Calculated properties

## C in Fd-3m, vanadium (V, which isn't a vacancy) on C's site, charge 0, spin 1/2, about D2d symmetry, nucleus: V with 12 C at 1.81 to 2.58 Å, part of the defect and with the most spin
PBEsol on HSE06 geometries results
remark: transition-metal guests' couplings missed their lab check; not a gapped ground state in this method; the orbital term is left out, and may be large
b(⁵¹V) (A_∥ = a + 2b): -52.0 MHz